Computed values

When the (001) surface of PtZn3 (Pmmn) is calculated with r²SCAN, the surface energy is 1.01 J/m2.
When the (100) surface plane of Al2GaScCa4O10 (P21/c, no. 14) is calculated with r²SCAN, the surface energy is 1.41 J/m2.
We ran r²SCAN on Sr6Gd12Al12O41 (Cm) (remark: the magnetic order is undecided) and found that its largest atomic moment is 6.90 μB, its magnetisation is 0.00 T and its lead of parallel spins over the best other order is -2 meV per magnetic atom.
When NiRh2Bi6 (Pnnm) is calculated with r²SCAN, the volume is 24.6 Å³/atom.
When a neutral N vacancy in Be7C2N2 (Fd-3m) is calculated with r²SCAN, the change of the net moment by a vacancy is 0.74 μB.
When the (001) surface plane of hafnium tantalum telluride (HfTaTe) (P4/nmm, no. 129) is calculated with r²SCAN+rVV10, the work function is 4.06 eV.
We ran r²SCAN+U on LiCaMnV2(PO4)3 (Cc) and found that its largest atomic moment is 4.26 μB, its magnetisation is 0.00 T and its lead of parallel spins over the best other order is -45 meV per magnetic atom.
We ran r²SCAN on the (010) surface plane of Zn9InC10N20 (P1, no. 1) (remark: may be polar) and found that its surface energy is 0.68 J/m2.